{"formula": "Mg5Zn2O7", "sg": "No. 12", "xc": "MACE-MPA-0+D3(BJ) (machine-learned potential)", "lowest optical phonon frequency at Γ (imaginary shown as negative) [cm⁻¹]": 153.6}
{"formula": "ZnSiN2", "sg": "P3m1", "case": "at 3 GPa", "xc": "DFT (PBE)", "lowest optical phonon frequency at Γ (imaginary shown as negative) [cm⁻¹]": 162.2}